DFT results

Formula & Theory & Remark & Result \\
\hline
the gas-phase reaction SiMe3(OEt) + NH3 → SiMe2(NH2)(OEt) + CH4 & PBE0-D3(BJ) & - & transition-state imaginary wavenumber (magnitude) 1089 cm-1; r‡(N···H), breaking 1.155 angstrom; r‡(Si···C), breaking 2.422 angstrom; C···H separation in the TS structure for the nascent bond 1.567 angstrom; Si···N separation in the TS structure for the nascent bond 1.866 angstrom \\
the gas-phase reaction Ta(NEt2)5 + H2S → Ta(NEt2)4(SH) + HNEt2 & PBE0-D3(BJ) & - & transition-state imaginary wavenumber (magnitude) 546 cm-1; r‡(S···H), breaking 1.501 angstrom; r‡(Ta···N), breaking 2.187 angstrom; N···H separation in the TS structure for the nascent bond 1.555 angstrom; Ta···S separation in the TS structure for the nascent bond 3.033 angstrom \\
gas-phase reaction Ti(OMe)3(OtBu) → Ti(OH)(OMe)3 + Me2C=CH2 & PBE0-D3(BJ) & - & transition-state imaginary wavenumber (magnitude) 940 cm-1; r‡(C···H), breaking 1.190 angstrom; r‡(O···C), breaking 2.376 angstrom; O···H separation in the TS structure for the nascent bond 1.572 angstrom \\
gas-phase reaction WCl5 + HF → WFCl4 + HCl & PBE0-D3(BJ) & spin-orbit coupling is treated only roughly & transition-state imaginary wavenumber (magnitude) 678 cm-1; r‡(F···H), breaking 1.200 angstrom; r‡(W···Cl), breaking 2.562 angstrom; Cl···H separation in the TS structure for the nascent bond 1.506 angstrom; W···F separation in the TS structure for the nascent bond 2.054 angstrom \\
the gas-phase reaction W(NMe2)6 → WH(NMe2)5 + MeN=CH2 & PBE0-D3(BJ) & - & transition-state imaginary wavenumber (magnitude) 290 cm-1; r‡(C···H), breaking 1.407 angstrom; r‡(W···N), breaking 3.100 angstrom; W···H separation in the TS structure for the nascent bond 1.780 angstrom \\
gas-phase reaction Ni(CH2CHCH2)Cp → Ni + cyclo[CH(CH2CHCH2)CHCHCHCH] & PBE0-D3(BJ) & - & ν_imag of the transition state (magnitude) 415 cm-1; shortest Ni-C distance in the transition state (breaking bond) 2.081 Å; longest Ni-C distance in the transition state (breaking bond) 2.176 Å; d_TS(C–C) of the forming bond 1.877 angstrom \\
gas-phase reaction GeMe3(OiPr) → GeHMe3 + Me2CO & PBE0-D3(BJ) & - & transition-state imaginary wavenumber (magnitude) 542 cm-1; r‡(C···H), breaking 1.333 angstrom; r‡(Ge···O), breaking 2.274 angstrom; Ge···H separation in the TS structure for the nascent bond 1.743 angstrom \\
gas-phase reaction SiH2I2 → SiI2 + H2 & PBE0-D3(BJ) & - & ν_imag of the transition state (magnitude) 1336 cm-1; shortest Si-H distance in the transition state (breaking bond) 1.512 Å; longest Si-H distance in the transition state (breaking bond) 1.658 Å; d_TS(H–H) of the forming bond 1.203 angstrom \\
gas-phase reaction InCl2(OtBu) → InCl2(OH) + Me2C=CH2 & PBE0-D3(BJ) & - & transition-state imaginary wavenumber (magnitude) 1467 cm-1; r‡(C···H), breaking 1.292 angstrom; r‡(O···C), breaking 2.085 angstrom; O···H separation in the TS structure for the nascent bond 1.329 angstrom \\
gas-phase reaction W(NEt2)6 + H2O → W(NEt2)5(OH) + HNEt2 & PBE0-D3(BJ) & - & transition-state imaginary wavenumber (magnitude) 188 cm-1; r‡(O···H), breaking 1.489 angstrom; r‡(W···N), breaking 2.543 angstrom; N···H separation in the TS structure for the nascent bond 1.061 angstrom; W···O separation in the TS structure for the nascent bond 2.676 angstrom \\
gas-phase reaction GeEt4 + NH3 → GeEt3(NH2) + C2H6 & PBE0-D3(BJ) & - & transition-state imaginary wavenumber (magnitude) 567 cm-1; r‡(N···H), breaking 1.096 angstrom; r‡(Ge···C), breaking 2.602 angstrom; C···H separation in the TS structure for the nascent bond 1.705 angstrom; Ge···N separation in the TS structure for the nascent bond 2.052 angstrom \\
gas-phase reaction InH2Et → InH + C2H6 & PBE0-D3(BJ) & - & transition-state imaginary wavenumber (magnitude) 1141 cm-1; r‡(In···H), breaking 1.675 angstrom; r‡(In···C), breaking 2.514 angstrom; C···H separation in the TS structure for the nascent bond 1.922 angstrom \\